First-principles data

r2SCAN predicts that substitutional oxygen on the carbon site (site 2 of 3) in Ti8C5 (titanium carbide) (space group No. 166) (site fraction 1/20) has a substitution energy of -4.01 eV.
revPBE gives ordered AlP0.25As0.5Sb0.25 (space group No. 25) a calculated widest gap near the Fermi level of 0.754 eV and a calculated gap between filled and empty levels of 0.754 eV.
PBEsol gives a neutral In vacancy in Sc2InGaO6 (space group R3) (40-atom cell, from the pure elements) a formation energy of 8.29 eV.
r2SCAN gives WTa2CN2 (space group No. 38) a volume of 10.7 Å³ per atom.
HSE06@PBE gives SnGeS2Se2 (space group Pm) a calculated smallest direct gap of 0.960 eV.
LDA gives a two-dimensional (2D) nanosheet of dibismuth tritelluride (space group No. 166) (thickness of 3 layers) an ionization potential of 5.19 eV. Experiment gives Bi2Te3 (R-3m) an ionisation energy of 5.3 eV (photoemission threshold).
PBEsol gives GaAl2P3 (gallium aluminum phosphide) (space group No. 156) a lattice constant a of 3.862 Å and a lattice constant c of 9.456 Å.
HSE06 gives selenium disulphide (space group No. 5) (remark: doubtful: it includes the strain energy of another functional's geometry) an energy of mixing from Se and S in the P3221 structure of 33.83 meV/atom.
PBE predicts that a neutral Mg vacancy in Mg3ZnO4 (space group Pm-3m) (32-atom cell) (remark: doubtful: the moment doesn't fit the electron count, so bands are partly filled on this k-mesh) has a net spin moment of the cell of 1.331 μB and a largest spin moment on one atom of 0.090 μB.
HSE06 predicts that GeSi2N4 (space group No. 11) has a calculated widest gap near the Fermi level of 5.147 eV and a calculated gap between filled and empty levels of 5.147 eV.
MACE-MPA-0+D3(BJ) (machine-learned potential) predicts that a neutral oxygen self-interstitial in Al4SiO8 (space group No. 12) (26-atom cell, chemical potentials of the pure elements) has a formation energy of 2.13 eV.
SevenNet-0 (machine-learned potential) gives F substituting for O (4-fold site) in M'-YTaO4 (space group P2/c) (1 in 16) a substitution energy of 1.13 eV.
PBE gives substitutional antimony on the tellurium site (site 4 of 5) in ordered W0.5Mo0.5Se0.75Te1.25 (space group No. 156) (site fraction 1/15) (remark: doubtful) a net spin moment of the cell of 0.352 μB and a largest spin moment on one atom of 0.086 μB.
PET-OMAD-S (machine-learned potential) predicts that a neutral molybdenum monovacancy in NbMoC2 (niobium molybdenum carbide) (space group No. 25) (32-atom cell, chemical potentials of the pure elements) has a formation energy of 5.95 eV.
PBEsol gives a (110)-oriented intermetallic TiCo surface (space group No. 221) (8.3 Å thick) a mean distance to the nearest neighbour of 2.448 Å, a distance between the film's outermost nuclei of 6.338 Å and a shortest distance between two atoms of 2.347 Å.
r2SCAN gives a two-dimensional (2D) nanosheet of YCI a work function of 4.38 eV.